At the DFT (PBEsol) level, a (10-10) film of MnNbAs2 (about 9 Å thick, with Bi for the outermost As) shows a density of states within about 0.2 eV of the Fermi energy of 0.776 states/eV per atom, a spin polarisation near the Fermi level of -38.06 % and a largest local magnetic moment (spin contribution) of 3.343 Bohr magnetons.
At the revPBE+D3(BJ) level, fluorine substituting for oxygen (site 4 of 6) in magnesium gallium aluminum oxide (Mg3GaAlO6) (#160) (1 in every 24 substituted) (remark: doubtful: it includes the strain energy of another functional's geometry) shows a substitution energy of 2.1 eV.
At the rSCAN level, D03 Ta3W shows a cell volume per atom of 17 Å^3/atom.
At the MACE-MPA-0 (machine-learned potential) level, a neutral vacant cobalt site in L12 CoPd3 (32-atom supercell, Co-rich conditions) shows a defect formation energy of 0.7 eV.
According to HSEsol, a sheet of Cr4O4Br3Cl (remark: doubtful) has an IP of 7.0 eV.
At the DFT (PBEsol) level, a (11-20) slab of calcium cadmium zinc antimonide (CaCdZnSb2) (#156) (4.5 Å thick film) shows a mean nearest-neighbour distance of 2.794 Å, a vertical distance between the film's topmost and bottommost nuclei of 3.004 Å and a shortest nearest-neighbor distance of 2.659 Å.
At the DFT (PBEsol) level, a (0001) slab of MnFe2 intermetallic (#164) (4.8 Å thick film) shows a vacuum work function of 4.3 eV.
According to DFT (PBE), a (110) slab of InP (indium monophosphide) (10.5 Å thick film) has a surface energy per unit area of 0.6 J/m^2. Measurements on the (110) surface of InP (F-43m) find a surface energy of 0.86 J/m² ((110) face, fracture surface energy).
According to DFT (PBEsol), zinc-blende Si0.5Ge0.5 has a cell length a of 5.557 Å.
At the DFT (PBE) level, neutral molybdenum on the tellurium site (site 1 of 2) in a sheet of MoTe2 (molybdenum(IV) telluride) (simulation box of 36 atoms) shows a density of states within about 0.4 eV of the Fermi energy of 0.334 states/eV per atom.
According to LAK, neutral silicon on the nickel site in CaF2-type nickel disilicide (24-atom supercell, Ni-rich conditions) (remark: doubtful: it includes the strain energy of another functional's geometry) has a defect formation energy of 3.6 eV.
According to DFT (PBE), a (110) slab of chalcopyrite copper aluminium disulphide (7.5 Å thick film) has an IP of 5.5 eV.
According to PBE+D3(BJ), a (010) slab of AgCuS (copper silver sulfide) (#63) (6.8 Å thick film) has an E_vac − E_CBM of 4.2 eV.
At the DFT (PBEsol) level, GaAl3O6 (R3) shows a direction-averaged optical dielectric constant of 3.519, a zero-frequency electronic refractive index (directional average) of 1.876 and a Δn (ne − no) of -0.017.
According to DFT (PBEsol), a neutral vacant gold site in Au2Cu intermetallic (#164) (simulation box of 27 atoms) (remark: doubtful) has a density of states within about 0.4 eV of the Fermi energy of 0.324 states/eV per atom.
At the PET-OMat-S (machine-learned potential) level, Fe2PtNi intermetallic (#47) shows a compression modulus of 177 GPa.